Simulation summary

When Y4 Zr1 (I4/m) is calculated with r2SCAN, the calculated density is 4.852 g cm⁻³, the average nearest-neighbor distance ⟨d_NN⟩ is 3.438 Å, the lattice constant a is 7.892 Å, the c is 4.910 Å and the average distance from the Y site to its 12 nearest neighbors is 3.518 Å.